With SevenNet-l3i5+D3(BJ) (machine-learned potential), we obtain for Sb2SeTe2 (C2/m, #12) a shear modulus (Hill average) of 15.47 GPa, a Young's modulus (Hill average) of 39.94 GPa and a Poisson's ratio (Hill average) of 0.291.
With MACE-MPA-0 (machine-learned potential), we obtain for AgBi2SbTe4 (I4/mmm, #139) a shear modulus (Hill average) of 14.09 GPa, a Young's modulus (Hill average) of 37.80 GPa, an elastic constant C11 of 90.81 GPa, an elastic constant C12 of 19.67 GPa, an elastic constant C13 of 15.04 GPa and an elastic constant C33 of 77.70 GPa.
With SevenNet-0+D3(BJ) (machine-learned potential), we obtain for LuBiO3 (Pnma) a shear modulus (Hill average) of 57.26 GPa, a Young's modulus (Hill average) of 149.8 GPa, a Poisson's ratio (Hill average) of 0.308, a longitudinal speed of sound in a polycrystal of 4.522 km/s, a transverse speed of sound in a polycrystal of 2.383 km/s and an elastic Debye temperature of 327.4 K.
Calculations on Mg3Hf2TiN6 (C2/m, #12) with MACE-MPA-0 (machine-learned potential) yield a shear modulus (Hill average) of 125.7 GPa, a Young's modulus (Hill average) of 306.1 GPa, a Poisson's ratio (Hill average) of 0.218, a longitudinal speed of sound in a polycrystal of 6.973 km/s, a transverse speed of sound in a polycrystal of 4.186 km/s and an elastic Debye temperature of 622.9 K.
With EAM (force field), we obtain for Zr2Co3Al (P63/mmc, #194) a shear modulus (Hill average) of 44.72 GPa, a Young's modulus (Hill average) of 121.0 GPa, an elastic constant C11 of 204.7 GPa, an elastic constant C12 of 102.2 GPa, an elastic constant C13 of 101.2 GPa and an elastic constant C33 of 212.6 GPa.
With PBEsol, we obtain for Y4CTe2 (C2/m) a shear modulus (Hill average) of 45.40 GPa, a Young's modulus (Hill average) of 112.1 GPa, a Poisson's ratio (Hill average) of 0.235, a longitudinal speed of sound in a polycrystal of 4.609 km/s, a transverse speed of sound in a polycrystal of 2.714 km/s and an elastic Debye temperature of 310.6 K.
With PET-MAD-S 1.6 (machine-learned potential), we obtain for Be3ZnTe3S (R3m, #160) a shear modulus (Hill average) of 39.12 GPa, a Young's modulus (Hill average) of 96.45 GPa, an energy of mixing from Be3ZnTe4 and Be3ZnS4 in the P-43m structure of 62.89 meV/atom, a Poisson's ratio (Hill average) of 0.233, a longitudinal speed of sound in a polycrystal of 4.819 km/s and a transverse speed of sound in a polycrystal of 2.843 km/s.
With MACE-MPA-0 (machine-learned potential), we obtain for VFe2PdPt5 (Fmm2) a shear modulus (Hill average) of 88.86 GPa, a Young's modulus (Hill average) of 235.3 GPa, a highest zone-centre vibration of the computed cell of 258.9 cm⁻¹, an energy of mixing from VFe2Pd6 and VFe2Pt6 in the Fmmm structure of -3.951 meV/atom, a Poisson's ratio (Hill average) of 0.324 and a longitudinal speed of sound in a polycrystal of 4.649 km/s.
With PET-OMat-S+D3(BJ) (machine-learned potential), we obtain for CdPSe2S (C2/m) a shear modulus (Hill average) of 12.92 GPa, a Young's modulus (Hill average) of 33.27 GPa and a Poisson's ratio (Hill average) of 0.288.
With PBEsol, we obtain for Ca2LaInSe2S2 (P2/m, #10) a shear modulus (Hill average) of 24.15 GPa, a Young's modulus (Hill average) of 62.19 GPa, a highest zone-centre vibration of the computed cell of 231.6 cm⁻¹, an energy of mixing from Ca2LaInSe4 and Ca2LaInS4 in the P2/m structure of 6.871 meV/atom, a Poisson's ratio (Hill average) of 0.288 and a longitudinal speed of sound in a polycrystal of 4.268 km/s.
With PET-MAD-S 1.6 (machine-learned potential), we obtain for CuAgV2O6 (Immm) a shear modulus (Hill average) of 103.5 GPa, a Young's modulus (Hill average) of 269.7 GPa, a highest zone-centre vibration of the computed cell of 696.7 cm⁻¹, a Poisson's ratio (Hill average) of 0.303, a longitudinal speed of sound in a polycrystal of 7.636 km/s and a transverse speed of sound in a polycrystal of 4.061 km/s.
With PET-OMAD-S (machine-learned potential), we obtain for ZnIn4P4S (R3m, #160) a shear modulus (Hill average) of 30.47 GPa, a Young's modulus (Hill average) of 78.94 GPa, an elastic constant C11 of 111.7 GPa, an elastic constant C12 of 43.29 GPa, an elastic constant C13 of 36.86 GPa and an elastic constant C33 of 120.9 GPa.